Relaxed structures from a DFT study of an N dangling bond (backed by two Si) near the interface of Si3N4 on GaN(1-100)

They can include metastable forms and reference structures, such as a clean host or a free molecule. Learned potentials proposed many of the starting structures, and made any amorphous part.

A reaction's end (Ga80H19N150Si50, net moment 1 μB), relaxed in r2SCAN:
299
Lattice="12.7344 0 0 0 10.3688 0 -0.7444 -0.0573 24.4299" pbc="T T T"
H 7.717 9.915 -0.002
Ga 4.689 2.425 0.455
Ga 10.944 2.444 0.533
Ga 7.791 2.598 0.465
N 4.558 4.469 0.537
N 1.426 9.606 0.622
Ga 1.468 2.53 0.668
N 1.291 4.575 0.71
N 7.694 4.611 0.709
N 10.845 9.691 0.697
N 10.829 4.46 0.76
Ga 1.276 7.687 0.918
Ga 10.837 7.728 0.94
Ga 4.556 7.751 0.934
N 4.74 9.693 0.859
Ga 7.715 7.716 0.965
N 7.773 9.655 0.984
Ga 12.542 10.336 1.524
N 3.098 1.93 1.603
N 12.544 1.921 1.562
N 6.257 1.992 1.585
N 9.344 1.951 1.55
Ga 2.953 5.134 1.584
Ga 3.034 10.339 1.641
Ga 9.358 0.014 1.742
Ga 6.104 5.128 1.693
Ga 9.279 5.139 1.749
Ga 12.442 5.143 1.705
Ga 6.224 0.057 1.8
N 2.915 7.086 1.755
N 6.106 7.064 1.84
N 9.282 7.077 1.882
N 12.415 7.101 1.856
Ga 12.522 2.54 3.44
Ga 3.025 2.559 3.449
Ga 9.342 2.557 3.449
N 2.97 4.512 3.447
N 12.527 9.718 3.425
Ga 6.183 2.572 3.459
N 6.128 4.51 3.516
N 12.491 4.491 3.522
N 2.978 9.698 3.476
N 9.306 4.496 3.555
Ga 2.938 7.735 3.571
Ga 6.13 7.751 3.622
Ga 12.478 7.761 3.626
N 6.17 9.713 3.591
N 9.358 9.714 3.557
Ga 9.312 7.752 3.651
N 1.401 1.931 4.37
N 4.594 1.93 4.412
N 7.763 1.932 4.414
N 10.938 1.925 4.397
Ga 1.372 5.139 4.408
Ga 4.535 5.154 4.434
Ga 1.376 10.347 4.382
Ga 4.554 10.348 4.443
Ga 10.964 10.346 4.427
Ga 10.91 5.142 4.467
Ga 7.717 5.154 4.466
N 1.353 7.097 4.483
N 4.524 7.107 4.494
N 7.713 7.103 4.53
N 10.902 7.096 4.536
Ga 7.766 10.354 4.474
Ga 1.386 2.557 6.236
N 1.371 9.699 6.228
Ga 4.574 2.568 6.262
Ga 7.752 2.565 6.271
Ga 10.936 2.551 6.261
N 1.38 4.508 6.256
N 4.552 4.519 6.273
N 7.724 4.511 6.294
N 10.912 4.5 6.299
Ga 1.363 7.739 6.304
Ga 7.722 7.747 6.343
Ga 10.906 7.737 6.346
Ga 4.541 7.751 6.318
N 4.546 9.706 6.27
N 7.757 9.701 6.286
N 10.953 9.695 6.265
Ga 6.153 -0.017 7.162
N -0.197 1.914 7.189
N 2.974 1.93 7.182
N 6.158 1.937 7.207
N 9.347 1.919 7.195
Ga -0.214 5.131 7.197
Ga 9.313 5.138 7.226
Ga 2.965 5.151 7.204
Ga 6.137 5.158 7.221
N 2.95 7.104 7.218
N 6.126 7.111 7.241
N 9.307 7.091 7.246
N 12.509 7.087 7.218
Ga -0.196 10.329 7.193
Ga 2.948 10.345 7.171
Ga 9.357 10.335 7.177
Ga 9.347 2.547 9.05
Ga 2.979 2.579 9.029
N -0.211 4.479 9.032
N 2.983 4.526 9.049
Ga -0.245 7.72 9.041
Ga 2.952 7.75 9.04
N -0.19 9.675 9.03
N 2.955 9.705 9
N 6.16 9.72 8.97
N 9.35 9.675 8.986
Ga -0.193 2.528 9.051
Ga 6.164 2.589 9.062
N 6.145 4.53 9.057
N 9.294 4.495 9.063
Ga 9.286 7.722 9.075
Ga 6.131 7.765 9.071
Ga 4.567 0.031 9.845
Ga 7.763 -0.024 9.875
Ga 10.911 5.09 9.947
N 10.89 7.043 9.939
N 1.35 7.083 9.935
Ga 10.931 10.281 9.928
N 1.418 1.9 9.989
N 7.762 1.939 9.994
N 10.947 1.867 9.972
N 4.553 1.988 9.998
Ga 1.378 5.124 9.96
Ga 4.576 5.17 10.011
Ga 7.709 5.15 10.037
N 4.532 7.12 9.973
N 7.695 7.101 10.029
Ga 1.393 10.316 9.986
N 7.771 9.677 11.644
N 4.617 9.775 11.606
Ga 1.292 7.723 11.737
N 10.935 9.583 11.72
Ga 10.972 2.45 11.827
Ga 1.456 2.512 11.835
N 10.899 4.393 11.75
N 1.404 4.453 11.78
Ga 10.832 7.641 11.761
Ga 4.481 7.817 11.775
N 1.423 9.683 11.845
Ga 7.799 2.595 11.852
Ga 4.562 2.664 11.864
N 7.662 4.546 11.898
N 4.611 4.608 11.876
Ga 7.649 7.754 11.881
Ga 6.219 0.048 12.513
N 6.173 1.968 12.634
N -0.302 6.947 12.62
Ga -0.235 4.95 12.703
N 2.845 7.07 12.683
Ga 9.345 10.135 12.669
Ga 3.137 10.326 12.731
N 9.376 1.737 12.794
N -0.1 1.849 12.755
Ga 9.333 4.966 12.777
Ga 2.943 5.146 12.757
N 9.266 6.95 12.766
Ga -0.227 10.242 12.766
N 6.009 7.355 12.911
N 3.034 1.917 12.98
Ga 6.123 5.288 13.041
H 6.164 2.135 13.642
N 3.852 9.121 14.049
Si 2.672 7.96 14.201
H 11.976 9.92 14.165
Si -0.285 7.404 14.285
Si 5.474 8.533 14.326
N 8.921 9.191 14.282
N 6.356 9.974 14.327
N 9.295 3.914 14.371
N -0.314 4.048 14.352
N 3.179 4.338 14.414
Si 9.28 7.543 14.443
Si 9.567 2.219 14.503
Si -0.113 2.387 14.463
N 1.062 8.448 14.588
Si 2.912 2.656 14.657
N 10.892 7.507 14.939
N 6.043 4.971 14.992
N 11.149 1.797 15.131
Si 7.814 10.073 15.222
N 1.392 2.152 15.399
N 0.307 6.288 15.418
H 11.147 0.873 15.548
Si 4.489 4.417 15.526
N 8.428 6.366 15.524
N 8.549 1.271 15.608
N 2.887 7.184 15.693
N 5.577 7.541 15.704
N 4.268 2.643 15.826
Si 9.186 4.711 15.86
Si -0.354 4.832 15.853
H 10.95 7.343 15.939
H 4.243 9.833 15.941
Si 6.754 6.315 16.035
Si 1.282 7.462 16.087
H 7.335 3.542 16.424
H 4.852 9.851 16.37
N 10.782 4.862 16.517
Si 4.215 7.136 16.686
N 7.511 9.222 16.659
N 2.225 0.134 16.915
N 8.249 3.591 16.877
N 4.266 5.381 16.977
Si 1.605 1.774 17.148
H 1.581 4.884 17.131
N 0.64 4.518 17.246
Si 8.65 1.915 17.268
Si 4.406 2.272 17.507
N 0.791 8.033 17.561
H 9.937 9.761 17.647
N 6.6 6.267 17.895
Si 8.551 9.442 17.946
Si 1.039 9.731 17.86
N 12.045 9.956 17.946
N 2.822 2.562 18.144
Si 10.867 5.346 18.128
N 3.852 8.107 18.089
Si 3.437 9.854 18.121
N 4.742 0.679 18.178
N 5.626 3.312 18.243
N 7.72 0.655 18.251
N 0.22 2.014 18.276
N 10.077 2.119 18.285
Si 5.365 5.101 18.251
N 10.907 7.039 18.308
Si 12.082 8.217 18.47
Si 11.492 1.051 18.712
Si 0.369 3.712 18.736
H 2.324 6.214 18.86
N 8.462 8.056 18.939
N 9.33 5.135 18.976
Si 6.198 0.273 19.053
N 11.571 4.226 19.25
N 2.083 9.846 19.247
Si 6.847 7.519 19.253
Si 9.956 3.529 19.42
Si 9.539 6.836 19.397
Si 3.42 7.006 19.415
N 6.033 9.013 19.447
N 4.748 5.844 19.712
Si 5.811 2.776 19.908
Si 2.757 2.894 19.873
N 1.565 4.179 19.931
H 7.505 4.385 19.91
N -0.15 8.362 20.082
H 5.396 8.944 20.237
N 11.038 0.456 20.367
N 6.102 1.193 20.529
N 4.323 3.249 20.511
Si 1.481 8.925 20.524
N 6.96 3.859 20.597
N 2.821 7.832 20.822
N 9.45 2.835 20.94
N 2.109 1.818 21.011
H 12.07 3.362 20.967
N 9.98 6.89 21.015
N 6.891 7.222 20.99
Si 4.781 4.791 21.119
H 10.701 6.191 21.22
Si 11.87 9.504 21.171
H 7.046 6.266 21.274
H 2.764 1.141 21.378
Si 1.746 4.984 21.479
Si 10.619 1.711 21.562
N -0.637 2.535 21.552
N 0.692 9.78 21.812
Si 8.027 3.243 21.887
N 3.349 5.193 21.888
Si 0.952 2.325 22.161
Si 5.91 1.018 22.31
N 1.16 6.396 22.37
Si 9.785 7.829 22.395
Si 6.939 8.263 22.435
H 11.558 3.901 22.485
Si 2.619 7.46 22.513
N 10.982 9.058 22.542
N 8.514 9.035 22.642
N 1.205 3.921 22.675
N 5.579 4.845 22.696
N 5.744 9.588 22.666
N 7.132 2.113 22.927
N 8.448 4.614 22.862
N 11.447 4.849 22.868
N 2.688 9.19 23.113
N 10.143 1.322 23.201
N 4.442 1.261 23.306
Si 0.324 5.202 23.439
Si 4.071 5.29 23.438
Si 9.834 10.023 23.391
Si 1.211 10.08 23.388
Si 6.99 5.337 23.53
Si 4.189 9.928 23.532
N 1.014 1.388 23.569
Si 9.95 5.162 23.589
N 6.894 7.034 23.648
N 9.892 6.824 23.742
N 3.745 6.925 23.683
H 0.006 6.803 24.102

A reaction's end (Ga80H19N150Si50, net moment 1 μB), relaxed in r2SCAN:
299
Lattice="12.7344 0 0 0 10.3688 0 -0.7444 -0.0573 24.4299" pbc="T T T"
Ga 4.687 2.421 0.451
Ga 10.943 2.44 0.532
Ga 7.789 2.591 0.458
N 4.557 4.466 0.535
N 1.425 9.603 0.622
Ga 1.467 2.528 0.669
N 1.29 4.572 0.709
N 7.692 4.606 0.706
N 10.844 9.687 0.697
N 10.828 4.456 0.759
Ga 1.275 7.684 0.918
Ga 4.555 7.748 0.934
Ga 10.836 7.724 0.94
N 4.739 9.689 0.857
Ga 7.714 7.713 0.964
N 7.771 9.651 0.981
N 9.341 1.948 1.547
Ga 12.541 10.332 1.524
N 3.098 1.927 1.602
N 12.543 1.917 1.561
N 6.255 1.988 1.581
Ga 2.952 5.131 1.583
Ga 3.034 10.337 1.641
Ga 9.357 0.011 1.74
Ga 6.104 5.124 1.691
Ga 9.277 5.135 1.747
Ga 12.441 5.14 1.704
Ga 6.223 0.053 1.797
N 2.914 7.083 1.755
N 6.105 7.061 1.839
N 9.281 7.073 1.882
N 12.414 7.098 1.856
Ga 12.523 2.538 3.439
Ga 3.025 2.557 3.448
Ga 9.341 2.554 3.447
N 2.971 4.51 3.446
N 12.527 9.715 3.424
Ga 6.183 2.568 3.457
N 6.129 4.506 3.514
N 12.491 4.488 3.521
N 2.979 9.695 3.475
N 9.306 4.492 3.553
Ga 2.938 7.732 3.571
Ga 6.131 7.748 3.621
Ga 12.479 7.758 3.626
N 6.17 9.71 3.589
N 9.358 9.711 3.555
Ga 9.311 7.749 3.651
N 1.402 1.928 4.369
N 4.595 1.927 4.411
N 7.763 1.929 4.412
N 10.938 1.922 4.394
Ga 1.372 5.137 4.407
Ga 4.536 5.152 4.433
Ga 1.377 10.345 4.381
Ga 4.555 10.346 4.442
Ga 10.965 10.344 4.425
Ga 10.91 5.139 4.465
Ga 7.717 5.151 4.465
N 1.354 7.094 4.482
N 4.524 7.104 4.493
N 7.712 7.1 4.529
N 10.902 7.093 4.534
Ga 7.766 10.351 4.472
Ga 1.388 2.555 6.235
N 1.374 9.696 6.227
Ga 10.937 2.549 6.259
Ga 4.575 2.566 6.261
Ga 7.753 2.563 6.269
N 1.382 4.506 6.255
N 4.554 4.517 6.271
N 7.725 4.509 6.292
N 10.913 4.498 6.297
Ga 1.365 7.737 6.303
Ga 4.542 7.749 6.317
Ga 7.723 7.745 6.343
Ga 10.907 7.735 6.344
N 4.548 9.704 6.269
N 7.759 9.699 6.284
N 10.955 9.692 6.263
N -0.195 1.912 7.187
N 2.976 1.929 7.181
N 6.16 1.935 7.206
N 9.348 1.917 7.193
Ga -0.213 5.129 7.194
Ga 2.967 5.15 7.203
Ga 9.314 5.136 7.225
Ga 6.139 5.156 7.22
N 2.952 7.102 7.217
N 6.127 7.109 7.241
N 9.309 7.088 7.244
N 12.51 7.084 7.215
Ga -0.194 10.327 7.19
Ga 2.95 10.343 7.171
Ga 9.359 10.333 7.174
Ga 6.155 10.35 7.161
Ga -0.189 2.526 9.049
Ga 9.35 2.545 9.048
Ga 2.983 2.578 9.029
N -0.209 4.477 9.028
N 2.986 4.525 9.048
Ga -0.243 7.718 9.038
Ga 2.956 7.748 9.041
N -0.185 9.673 9.027
N 2.959 9.704 9
N 6.163 9.718 8.969
N 9.353 9.673 8.984
Ga 6.167 2.588 9.062
N 6.148 4.529 9.056
N 9.297 4.493 9.062
Ga 9.288 7.72 9.073
Ga 6.132 7.764 9.072
Ga 4.57 0.031 9.846
Ga 10.914 5.088 9.945
N 10.892 7.041 9.936
N 1.351 7.081 9.931
Ga 7.767 10.344 9.872
Ga 10.936 10.28 9.923
N 1.422 1.898 9.988
N 7.765 1.938 9.992
N 10.951 1.866 9.97
N 4.557 1.987 9.998
Ga 1.379 5.122 9.955
Ga 7.711 5.149 10.036
Ga 4.579 5.17 10.011
N 4.535 7.121 9.978
N 7.698 7.099 10.027
Ga 1.398 10.314 9.986
N 7.778 9.675 11.64
N 4.623 9.779 11.608
N 10.902 4.391 11.748
Ga 1.292 7.723 11.732
N 10.944 9.581 11.713
Ga 10.978 2.448 11.824
Ga 1.463 2.507 11.835
N 1.403 4.447 11.773
Ga 10.835 7.639 11.758
Ga 4.482 7.82 11.784
N 1.431 9.682 11.846
Ga 7.803 2.595 11.85
Ga 4.569 2.663 11.866
N 7.664 4.545 11.898
N 4.616 4.605 11.875
Ga 7.653 7.751 11.88
Ga 6.229 0.044 12.512
N 6.18 1.965 12.636
N -0.3 6.944 12.618
Ga -0.232 4.948 12.7
Ga 2.943 5.144 12.743
N 2.839 7.063 12.673
Ga 9.355 10.137 12.659
Ga 3.145 10.323 12.74
N 9.383 1.737 12.791
N -0.094 1.846 12.755
Ga 9.336 4.964 12.775
N 9.271 6.947 12.763
Ga -0.221 10.239 12.765
N 6.016 7.352 12.913
N 3.043 1.92 12.989
Ga 6.125 5.294 13.042
H 6.174 2.138 13.644
N 3.864 9.087 14.033
Si 2.673 7.944 14.197
H 11.976 9.916 14.162
Si -0.282 7.4 14.283
Si 5.478 8.53 14.331
N 8.947 9.194 14.27
N 6.381 9.956 14.323
N 9.294 3.914 14.37
N -0.312 4.046 14.351
N 3.166 4.364 14.41
Si 9.287 7.542 14.439
Si 9.573 2.22 14.499
Si -0.106 2.385 14.462
N 1.065 8.444 14.585
Si 2.917 2.679 14.66
N 10.896 7.498 14.939
N 6.032 5.006 14.996
N 11.155 1.797 15.13
Si 7.84 10.064 15.216
N 1.402 2.154 15.401
N 0.308 6.285 15.419
H 11.15 0.871 15.544
Si 4.474 4.459 15.528
N 8.428 6.371 15.524
H 4.054 0.189 15.637
H 4.753 0.419 15.635
N 8.556 1.27 15.603
N 2.884 7.177 15.693
N 5.574 7.574 15.729
N 4.264 2.712 15.835
Si 9.182 4.711 15.859
Si -0.355 4.83 15.852
H 10.953 7.325 15.937
Si 6.754 6.337 16.044
Si 1.28 7.461 16.087
H 7.328 3.545 16.431
N 10.78 4.858 16.516
N 7.569 9.194 16.645
Si 4.208 7.153 16.69
N 2.215 0.121 16.919
N 8.246 3.588 16.875
N 4.261 5.405 16.988
Si 1.606 1.766 17.148
H 1.578 4.884 17.132
N 0.639 4.513 17.245
Si 8.649 1.911 17.263
Si 4.409 2.276 17.495
N 0.79 8.027 17.564
H 9.952 9.774 17.69
N 6.607 6.268 17.901
Si 1.032 9.724 17.866
N 12.041 9.949 17.949
Si 8.565 9.442 17.958
N 4.751 0.645 18.103
N 2.828 2.542 18.15
Si 10.865 5.34 18.127
N 3.843 8.12 18.087
Si 3.424 9.859 18.133
N 7.716 0.648 18.24
N 5.622 3.312 18.244
N 0.219 2.008 18.274
N 10.074 2.115 18.284
Si 5.365 5.106 18.252
N 10.906 7.032 18.311
Si 12.08 8.21 18.473
Si 11.489 1.046 18.711
Si 0.368 3.707 18.735
H 2.323 6.218 18.857
Si 6.189 0.264 19.025
N 9.329 5.13 18.977
N 8.467 8.056 18.951
N 11.57 4.22 19.249
Si 6.851 7.518 19.255
N 2.075 9.851 19.256
Si 9.955 3.523 19.419
Si 9.54 6.829 19.402
Si 3.417 7.01 19.413
N 6.032 9.009 19.44
N 4.745 5.848 19.712
Si 5.809 2.777 19.906
Si 2.758 2.891 19.874
N 1.565 4.176 19.928
H 7.51 4.375 19.903
N -0.152 8.359 20.084
H 5.408 8.947 20.24
N 11.036 0.453 20.367
N 6.075 1.184 20.507
N 4.322 3.253 20.511
Si 1.476 8.924 20.53
N 6.964 3.852 20.592
N 2.818 7.832 20.821
N 9.451 2.831 20.939
N 2.111 1.816 21.015
H 12.069 3.357 20.966
N 9.98 6.881 21.019
N 6.889 7.22 20.99
Si 4.776 4.795 21.118
H 10.7 6.182 21.227
Si 11.866 9.501 21.172
H 7.043 6.263 21.273
H 2.768 1.145 21.387
Si 1.743 4.982 21.477
Si 10.619 1.707 21.562
N -0.638 2.53 21.552
N 0.686 9.779 21.815
Si 8.027 3.238 21.884
N 3.345 5.197 21.888
Si 0.952 2.322 22.162
Si 5.902 1.011 22.296
N 1.156 6.394 22.368
Si 9.782 7.823 22.396
Si 6.937 8.259 22.435
H 11.557 3.897 22.485
Si 2.617 7.454 22.511
N 10.979 9.053 22.542
N 8.512 9.03 22.642
N 1.204 3.92 22.674
N 5.577 4.843 22.693
N 5.74 9.584 22.659
N 7.126 2.105 22.914
N 8.446 4.607 22.862
N 11.445 4.845 22.867
N 2.685 9.185 23.112
N 10.141 1.318 23.201
N 4.437 1.256 23.3
Si 0.322 5.199 23.439
Si 4.07 5.287 23.437
Si 9.831 10.018 23.391
Si 1.209 10.077 23.39
Si 6.989 5.332 23.528
Si 4.186 9.923 23.53
N 1.014 1.386 23.571
Si 9.948 5.157 23.589
N 6.892 7.03 23.647
N 9.89 6.82 23.743
N 3.744 6.923 23.683
H 0.006 6.799 24.102
H 6.973 9.854 24.426

A reaction's end (Ga80H19N150Si50, net moment 1 μB), relaxed in r2SCAN:
299
Lattice="12.7344 0 0 0 10.3688 0 -0.7444 -0.0573 24.4299" pbc="T T T"
H 7.715 9.914 -0.002
Ga 4.689 2.424 0.451
Ga 10.947 2.443 0.527
Ga 7.791 2.592 0.454
N 4.561 4.469 0.533
N 1.428 9.606 0.614
Ga 1.469 2.529 0.66
N 1.295 4.574 0.702
N 7.696 4.608 0.705
N 10.849 9.691 0.693
N 10.831 4.46 0.756
Ga 1.28 7.687 0.912
Ga 4.558 7.749 0.931
Ga 10.84 7.727 0.934
N 4.742 9.69 0.86
Ga 7.718 7.715 0.965
N 7.775 9.654 0.984
N 9.345 1.951 1.545
Ga 12.546 10.335 1.519
N 3.099 1.93 1.6
N 12.547 1.921 1.558
N 6.258 1.991 1.581
Ga 2.955 5.134 1.579
Ga 3.035 10.338 1.637
Ga 9.362 0.013 1.738
Ga 6.107 5.126 1.689
Ga 9.281 5.137 1.745
Ga 12.446 5.144 1.699
Ga 6.226 0.056 1.799
N 2.917 7.085 1.754
N 6.107 7.063 1.839
N 9.286 7.076 1.88
N 12.418 7.102 1.853
Ga 12.526 2.542 3.436
Ga 3.027 2.56 3.445
Ga 9.344 2.557 3.445
N 2.974 4.514 3.444
N 12.531 9.72 3.423
Ga 6.186 2.572 3.456
N 6.132 4.511 3.514
N 12.495 4.492 3.518
N 2.981 9.699 3.474
N 9.31 4.496 3.553
Ga 2.941 7.736 3.569
Ga 6.133 7.752 3.62
Ga 9.316 7.753 3.649
Ga 12.482 7.762 3.622
N 6.172 9.714 3.591
N 9.361 9.715 3.555
N 1.404 1.933 4.369
N 4.596 1.932 4.411
N 7.766 1.934 4.413
N 10.941 1.927 4.394
Ga 1.375 5.141 4.405
Ga 4.538 5.156 4.431
Ga 1.381 10.349 4.381
Ga 10.968 10.348 4.424
Ga 4.556 10.35 4.442
Ga 10.914 5.144 4.463
Ga 7.72 5.155 4.463
N 1.357 7.099 4.483
N 4.527 7.109 4.495
N 7.716 7.105 4.529
N 10.906 7.099 4.535
Ga 7.768 10.355 4.473
Ga 1.391 2.561 6.234
N 1.38 9.703 6.229
Ga 4.578 2.572 6.261
Ga 7.754 2.568 6.269
Ga 10.939 2.555 6.258
N 1.385 4.513 6.255
N 4.556 4.522 6.272
N 7.727 4.514 6.293
N 10.916 4.504 6.298
Ga 1.368 7.743 6.303
Ga 10.911 7.741 6.345
Ga 4.544 7.754 6.318
Ga 7.726 7.751 6.342
N 4.548 9.71 6.271
N 7.757 9.704 6.288
N 10.957 9.699 6.264
Ga 6.152 -0.013 7.166
N -0.192 1.919 7.186
N 2.979 1.935 7.184
N 6.161 1.941 7.21
N 9.35 1.923 7.194
Ga -0.21 5.136 7.195
Ga 9.317 5.142 7.224
Ga 2.969 5.156 7.203
Ga 6.142 5.161 7.221
N -0.219 7.092 7.22
N 2.954 7.109 7.222
N 6.13 7.115 7.243
N 9.311 7.095 7.246
Ga -0.189 10.334 7.188
Ga 2.954 10.349 7.177
Ga 9.359 10.339 7.174
Ga -0.187 2.537 9.047
Ga 2.987 2.584 9.031
Ga 9.35 2.553 9.048
N -0.204 4.487 9.031
Ga -0.237 7.726 9.042
Ga 2.956 7.758 9.042
N -0.177 9.682 9.025
N 2.964 9.713 9.011
N 6.154 9.726 8.979
N 9.349 9.681 8.985
Ga 6.168 2.592 9.065
N 2.989 4.532 9.051
N 6.15 4.535 9.059
N 9.298 4.5 9.063
Ga 9.29 7.727 9.076
Ga 6.138 7.77 9.071
Ga 4.569 0.033 9.874
Ga 7.761 -0.017 9.873
Ga 10.916 5.096 9.945
N 10.896 7.048 9.936
N 1.357 7.094 9.944
Ga 10.94 10.29 9.91
N 1.423 1.911 9.989
N 7.765 1.945 9.997
N 10.952 1.876 9.966
N 4.559 1.991 10.009
Ga 1.383 5.134 9.96
Ga 4.582 5.174 10.01
Ga 7.714 5.155 10.04
N 4.539 7.127 9.975
N 7.698 7.106 10.036
Ga 1.4 10.326 9.991
N 7.762 9.685 11.64
N 10.905 4.401 11.748
Ga 1.3 7.739 11.747
N 10.952 9.587 11.691
N 4.615 9.778 11.65
Ga 1.462 2.528 11.832
Ga 10.978 2.459 11.822
N 1.413 4.474 11.784
Ga 10.837 7.646 11.758
Ga 4.498 7.819 11.769
Ga 7.804 2.597 11.859
Ga 4.57 2.675 11.871
N 7.665 4.55 11.902
N 4.616 4.622 11.878
Ga 7.659 7.762 11.891
N 1.435 9.696 11.855
Ga 6.23 0.052 12.546
N 6.178 1.972 12.65
N -0.296 6.964 12.626
Ga 9.364 10.147 12.623
N -0.094 1.856 12.747
Ga -0.232 4.965 12.705
N 2.868 7.112 12.7
Ga 3.135 -0.027 12.764
N 9.386 1.736 12.788
Ga 9.339 4.962 12.786
Ga 2.952 5.172 12.76
N 9.276 6.945 12.765
Ga -0.226 10.251 12.753
N 6.006 7.371 12.931
N 3.036 1.932 12.977
Ga 6.131 5.294 13.042
H 6.169 2.152 13.656
H 11.975 9.898 14.143
Si 2.672 7.974 14.227
N 3.848 9.173 14.162
N 8.969 9.205 14.213
N -0.325 4.051 14.344
Si -0.29 7.42 14.294
N 9.301 3.887 14.368
N 3.18 4.355 14.409
Si 9.286 7.548 14.443
Si 5.478 8.54 14.353
N 6.373 9.97 14.37
Si 9.582 2.196 14.509
Si -0.107 2.392 14.454
Si 2.911 2.672 14.647
N 1.065 8.451 14.605
N 6.038 4.987 14.987
N 10.891 7.519 14.959
N 11.169 1.783 15.125
Si 7.878 10.048 15.189
N 1.396 2.177 15.388
N 0.298 6.284 15.409
Si 4.491 4.417 15.518
N 8.436 6.329 15.492
H 11.176 0.867 15.559
N 8.579 1.238 15.626
N 2.88 7.141 15.687
N 5.583 7.555 15.742
N 4.275 2.649 15.8
Si -0.358 4.828 15.848
Si 9.187 4.688 15.853
H 10.948 7.309 15.95
Si 6.777 6.303 16.037
Si 1.278 7.442 16.091
H 4.002 9.619 16.125
H 7.333 3.519 16.433
N 10.781 4.857 16.515
N 7.681 9.051 16.549
Si 4.202 7.101 16.689
H 6.702 8.829 16.701
N 2.175 0.143 16.866
N 8.251 3.57 16.876
N 4.275 5.36 16.979
Si 1.598 1.783 17.138
H 1.589 4.873 17.116
N 0.646 4.514 17.236
Si 8.648 1.894 17.299
Si 4.422 2.249 17.471
N 0.785 8.031 17.553
H 9.904 9.771 17.563
Si 1.034 9.734 17.849
N 6.619 6.256 17.896
Si 8.533 9.473 17.947
N 12.037 9.958 17.943
N 4.786 0.623 18.041
Si 3.461 9.811 17.976
N 2.843 2.535 18.132
Si 10.859 5.353 18.123
N 3.856 8.056 18.088
N 5.629 3.291 18.234
Si 5.38 5.088 18.249
N 7.743 0.673 18.306
N 0.223 2.021 18.272
N 10.098 2.128 18.279
N 10.9 7.048 18.298
Si 12.081 8.221 18.464
Si 11.496 1.057 18.709
Si 0.367 3.718 18.731
H 2.318 6.189 18.887
Si 6.212 0.28 19.029
N 9.328 5.143 18.974
N 8.463 8.088 18.966
N 11.574 4.241 19.247
N 2.125 9.833 19.192
Si 6.862 7.512 19.274
Si 9.962 3.532 19.414
Si 9.538 6.851 19.392
Si 3.421 6.984 19.423
N 6.041 9.007 19.393
N 4.764 5.836 19.709
Si 5.802 2.769 19.902
Si 2.76 2.884 19.857
N 1.569 4.171 19.921
H 7.506 4.365 19.898
N -0.132 8.368 20.069
H 5.284 8.925 20.068
N 11.045 0.455 20.362
N 6.033 1.176 20.513
N 4.317 3.254 20.501
Si 1.508 8.941 20.49
N 6.959 3.843 20.589
N 2.836 7.838 20.818
N 9.454 2.837 20.934
N 2.108 1.811 20.995
H 12.069 3.367 20.965
N 9.99 6.894 21.008
N 6.884 7.221 21
Si 4.783 4.786 21.116
H 10.706 6.189 21.208
Si 11.887 9.505 21.162
H 7.006 6.261 21.287
H 2.755 1.121 21.351
N -0.635 2.536 21.543
Si 1.75 4.98 21.468
Si 10.622 1.71 21.554
N 0.714 9.789 21.789
Si 8.028 3.237 21.88
N 3.352 5.199 21.88
Si 0.956 2.321 22.149
Si 5.894 1.012 22.299
N 1.162 6.392 22.359
Si 9.796 7.83 22.388
Si 6.942 8.267 22.438
H 11.561 3.895 22.483
Si 2.618 7.461 22.505
N 10.996 9.061 22.536
N 8.523 9.033 22.637
N 1.211 3.917 22.665
N 5.582 4.844 22.692
N 5.746 9.588 22.673
N 7.124 2.105 22.91
N 8.449 4.609 22.858
N 11.451 4.844 22.864
N 2.69 9.185 23.114
N 10.145 1.324 23.196
N 4.434 1.258 23.305
Si 0.329 5.198 23.43
Si 4.072 5.29 23.432
Si 9.842 10.022 23.384
Si 1.215 10.079 23.376
Si 6.993 5.335 23.528
Si 4.189 9.924 23.534
N 1.013 1.387 23.561
Si 9.953 5.16 23.583
N 6.898 7.033 23.648
N 9.899 6.823 23.735
N 3.743 6.923 23.68
H 0.015 6.803 24.095
